DFT results

* tetragonal tin mercury magnesium telluride (SnHg2MgTe4) (I-4, No. 82): DFT (PBEsol) average volume per atom 36.7 A^3/atom